DFT results

Calculations on the (110) surface of NbMn2 [I4/mmm] with r2SCAN+rVV10 yield a surface energy of 2.34 J/m2.
Calculations on a V6CSb2Te2(10-11) slab [R-3m, rhombohedral] with DFT (PBEsol) yield a surface energy of 0.99 J/m2.
Calculations on a VSCl(101) slab [P2_1/m, monoclinic] with r2SCAN+rVV10 yield a surface energy of 0.29 J/m2.
Calculations on a GdBrCl(0001) slab [P6_3mc, hexagonal] with r2SCAN+rVV10 yield a surface energy of 0.11 J/m2.
Calculations on a Cs4ON10(11-1) slab [C2, monoclinic] with r2SCAN+rVV10 yield a surface energy of 0.28 J/m2.
Calculations on the (101) surface of WTeO6 [Imma] with DFT (r2SCAN) yield a surface energy of 0.77 J/m2.
With DFT (r2SCAN), we obtain for a Ta3TiN4(310) slab [Pm-3m, cubic] (remark: perhaps lowered by a distortion) a surface energy of 1.63 J/m2.
Calculations on the (001) surface of Sc3CoC4 [Immm] with DFT (r2SCAN) yield a surface energy of 1.95 J/m2.
With DFT (r2SCAN), we obtain for a SnHgNa2(001) slab [Cmcm, orthorhombic] a surface energy of 0.46 J/m2.
Calculations on a BiPt3IrHfSc3Sb3(0001) slab [R3m, rhombohedral] with DFT (r2SCAN) (remark: may be polar) yield a surface energy of 1.52 J/m2.
With DFT (r2SCAN), we obtain for the (112) surface of Ba3SiSe5 [I4/mcm] a surface energy of 0.47 J/m2.
Calculations on a lithium sulphide(0001) slab [P-3m1, trigonal] with DFT (r2SCAN) yield a surface energy of 0.18 J/m2.
With DFT (r2SCAN), we obtain for a TaRuO5(010) slab [Pbam, orthorhombic] a surface energy of 0.75 J/m2.
With DFT (r2SCAN), we obtain for a Bi2Cd2NaK3O(001) slab [Immm, orthorhombic] a surface energy of 0.27 J/m2.
Calculations on the (331) surface of Co2MnGe [Fm-3m] with DFT (r2SCAN) yield a surface energy of 2.27 J/m2.
With DFT (r2SCAN), we obtain for a RbLiN2O6(001) slab [P2_12_12_1, orthorhombic] a surface energy of 0.19 J/m2.
With DFT (r2SCAN), we obtain for an InTiCo2(0001) slab [P6_3/mmc, hexagonal] a surface energy of 1.93 J/m2.
Calculations on a CuIn4O12H9(10-1) slab [P1, triclinic] with r2SCAN+rVV10 yield a surface energy of 0.89 J/m2.
With DFT (r2SCAN), we obtain for a Sc4Ba3O9(02-27) slab [R-3, rhombohedral] (remark: perhaps lowered by a distortion) a surface energy of 1.07 J/m2.
With DFT (r2SCAN), we obtain for the (103) surface of ZrFe3Co8Al4 [I4/mmm] a surface energy of 2.46 J/m2.
With DFT (r2SCAN), we obtain for the (100) surface of NbVMn4 [F-43m] a surface energy of 2.46 J/m2.
Calculations on the (10-1) surface of La4SbO4I [P-1] with r2SCAN+D4 yield a surface energy of 0.81 J/m2.
Calculations on a Hg2CuPtPd2(10-13) slab [P3m1, trigonal] with DFT (r2SCAN) yield a surface energy of 1.05 J/m2.
With DFT (r2SCAN), we obtain for a MnTa(111) slab [Pm-3m, cubic] (without spin polarization) a surface energy of 3.74 J/m2.